Calculated properties

According to r²SCAN, CaAgZn2Ga2 (P-3m1) (remark: metallic, and in good metals electrons carry most of the heat) has a Pugh's ductility index (B/G) of 1.85, a longitudinal sound velocity of 4.22 km s⁻¹, a speed of sound (transverse waves) of 2.36 km s⁻¹, a vm of 2.63 km s⁻¹, a Debye temperature θD of 294 K and an amorphous limit of the lattice thermal conductivity of 0.70 W/m-K. According to r²SCAN, ScHf2Pd3 (P4/mmm) (remark: metallic, and in good metals electrons carry most of the heat) has a Pugh's ductility index (B/G) of 3.85, a longitudinal sound velocity of 3.88 km s⁻¹, a speed of sound (transverse waves) of 1.70 km s⁻¹, a vm of 1.92 km s⁻¹, a Debye temperature θD of 218 K and an amorphous limit of the lattice thermal conductivity of 0.59 W/m-K. At the r²SCAN level, YNi4P3 (P4/mmm) (remark: metallic, and in good metals electrons carry most of the heat) shows a Pugh's ductility index (B/G) of 2.08, a longitudinal sound velocity of 6.44 km s⁻¹, a speed of sound (transverse waves) of 3.49 km s⁻¹, a vm of 3.89 km s⁻¹, a Debye temperature θD of 492 K and an amorphous limit of the lattice thermal conductivity of 1.3 W/m-K. According to r²SCAN, Y3Ru2Rh (P4/mmm) (remark: metallic, and in good metals electrons carry most of the heat) has a Pugh's ductility index (B/G) of 2.41, a longitudinal sound velocity of 4.79 km s⁻¹, a speed of sound (transverse waves) of 2.47 km s⁻¹, a vm of 2.77 km s⁻¹, a Debye temperature θD of 306 K and an amorphous limit of the lattice thermal conductivity of 0.74 W/m-K.